Calculated properties

According to TASK on r2SCAN geometries, SnO2 (P42/mnm) with Ta on 2.08% of the Sn sites (5.7×10²⁰ cm⁻³) (periodic array of neutral dopants, at the undoped r2SCAN lattice, no spin-orbit coupling) (remark: not checked against measurements) has a Fermi level position above the conduction band edge of the undoped host in the rigid-band approximation (RBA) at the same electron count of 0.827 eV and a DOS at the Fermi level in the rigid-band approximation (undoped host, same electron density) of 1.2e+21 per eV per cm³. According to ωB97M-V/C-PCM//B3LYP-D4 with no outer waters and a literature proton hydration energy, the aqueous equilibrium [Ga(C3H4N2)(H2O)5]³⁺ ⇌ [Ga(C3H4N2)(OH)(H2O)4]²⁺ + H⁺ (ligand, in any protonation state: pyrazole) (remark: the same calculation in ωB97M-V/SMD missed its lab check) has an acid dissociation constant (pKa) at 25 °C of -10.6. At the rev-vdW-DF2 level, SiSiSi_ads on iridium (111) (remark: an adsorbate's atoms are at most weakly bonded to each other; some starts fell apart, so it may be short-lived) shows a nearest surface Ir distance from adsorbate Si of 2.36 Å and a Si–Si bond length in the adsorbate of 2.86 Å. At the transition-state theory on r2SCAN+rVV10 level, the reaction [I]* + HfCp(NMe2)3 → NMe2* + [I]Hf(C5H5)(NMe2)2 (HfCp(NMe2)3 = (cyclopentadienyl)tris(dimethylamido)hafnium) at a full inhibitor layer of iodoethane (bound by EtI → C2H4* + I* + ½ H2; 2.7 per nm²) on bare W(110) (1.48 nm² cell, gas at 10 Pa) (remark: not checked against measurements; with estimated vibrations) shows a log₁₀ of the Arrhenius prefactor for the surface reaction starting from the adsorbed state, in s⁻¹, at 250 °C of 8.2 and a log10 of the rate constant from the adsorbed state in s⁻¹ at 250 °C of -7.9. According to harmonic transition-state theory on RPBE//rev-vdW-DF2, *C$_2$H$_5$ decomposition to *CH$_3$ + *CH$_2$ over the Ni/Si-terminated (010) facet of NiSi (lattice constants b < a < c) has a base-10 logarithm of the forward reaction rate constant in s⁻¹ at 200 °C of -10.5, a base-10 logarithm of the forward reaction rate constant in s⁻¹ at 300 °C of -6.5, a base-10 logarithm of the forward reaction rate constant in s⁻¹ at 400 °C of -3.6 and a log10 of the reverse rate coefficient in s⁻¹ per surface site at 300 °C, for unit coverages of the reacting species of -9.2. At the B2GP-PLYP-D3(BJ)//ωB97X-D3(BJ) level, the gas-phase dissociative ionization e⁻ + As(NMe2) → As + NMe2⁺ + 2 e⁻ (remark: not checked against measurements; a ground state's spin is unsure; the ion is taken intact, though it has a lower isomer) shows a thermodynamic threshold (T = 0 K) of 11.03 eV. According to ωB97M(2)//PBE0-D3(BJ), the gas-phase reaction Al(N(CH3)2)F2 → AlHF2 + CH3NCH2 (remark: not checked against measurements) has a ΔH_298K of reaction of 175.1 kJ/mol. At the CCSD(T)//ωB97X-D3(BJ) level, dissociative electron attachment to gas-phase SOBr yielding O⁻ and SBr (remark: not checked against measurements) shows a thermodynamic threshold (T = 0 K) of 3.17 eV. At the DFT (PBEsol) level, aluminum- and cerium-doped Pca2_1 Hf$_{0.5}$Zr$_{0.5}$O$_2$ with the two dopants on 12.5% and 6.25% of the cation sites respectively and 3.12% of the O sites vacant for charge compensation (stress-free, one quasi-random Hf13Zr13Al4Ce2O62 cell) shows an orientationally averaged static dielectric constant, clamped cell of 28.3, a clamped static relative permittivity along a (long axis) of 22.9, a low-frequency dielectric constant along [010], clamped cell of 27.0 and a polar-axis (c) static dielectric constant, strain-clamped of 35.0. At the r2SCAN+rVV10 level, a shorted metal-ferroelectric-metal structure of Pca2_1 ZrO$_2$(001) with Nb(110) as top and bottom electrodes (8 cation planes thick, bcc Nb strained to fit the film, abrupt single-domain model, polarization counted from cubic fluorite, planes counted from the interface that the polarization points away from) (remark: not checked against measurements) shows an average cation charge from Bader analysis in cation layer 7 of 2.66 e and an average cation charge from Bader analysis in cation layer 8 of 2.11 e. At the RPBE//rev-vdW-DF2 level, CF$_3$C(O)CC(CF)O* → CF$_2$C(O)CC(CF)O* + F* on Cu(111) shows an activation barrier relative to the adsorbed reactant of 0.93 eV. According to ωB97X-D3(BJ), gaseous IrH(CO)2 (name: dicarbonylhydridoiridium) has an Ir partial atomic charge (Hirshfeld) of 0.00 e, a H partial atomic charge (Hirshfeld) of 0.00 e and a Hirshfeld group charge per coordinated carbonyl of 0.00 e.